{"compound": "FeY3Ge3", "space_group": "C2/m", "method": "r²SCAN", "ρ_calc [g/cm3]": 6.07, "decomposition energy (negative if stable) [meV/atom]": 38, "cohesive energy of the solid [eV atom⁻¹]": 4.89, "electronic density of states at the Fermi level N(EF) [per eV per atom]": 0.42}
{"compound": "NbCuO3", "space_group": "C2/m", "method": "r²SCAN", "ρ_calc [g/cm3]": 4.93, "decomposition energy (negative if stable) [meV/atom]": 32, "cohesive energy of the solid [eV atom⁻¹]": 5.91}
{"compound": "Fe2Ba3O6", "space_group": "I4/mmm", "method": "r2SCAN+U", "ρ_calc [g/cm3]": 5.98, "decomposition energy (negative if stable) [meV/atom]": -14}
{"compound": "SnNbTi2", "space_group": "Cmcm", "method": "r²SCAN", "ρ_calc [g/cm3]": 7.09, "decomposition energy (negative if stable) [meV/atom]": -51, "cohesive energy of the solid [eV atom⁻¹]": 5.12, "electronic density of states at the Fermi level N(EF) [per eV per atom]": 0.87}
{"compound": "SnCdGeAsP", "space_group": "P1", "method": "HSEsol", "ρ_calc [g/cm3]": 5.84}
{"compound": "CaBaSi", "space_group": "Pnma", "method": "vdW-DF-cx", "ρ_calc [g/cm3]": 3.58, "decomposition energy (negative if stable) [meV/atom]": -30}
{"compound": "Ni3Ca", "space_group": "R-3m", "method": "r²SCAN", "ρ_calc [g/cm3]": 6.33, "decomposition energy (negative if stable) [meV/atom]": -4, "cohesive energy of the solid [eV atom⁻¹]": 4.13, "electronic density of states at the Fermi level N(EF) [per eV per atom]": 0.69}
{"compound": "Co2Ge3O8", "space_group": "Pmn21", "experiment": "Co2Ge3O8 (ordered spinel, P4332): density 5.51 g/cm³ (X-ray density)", "method": "r²SCAN", "ρ_calc [g/cm3]": 5.77, "decomposition energy (negative if stable) [meV/atom]": 31, "cohesive energy of the solid [eV atom⁻¹]": 4.97}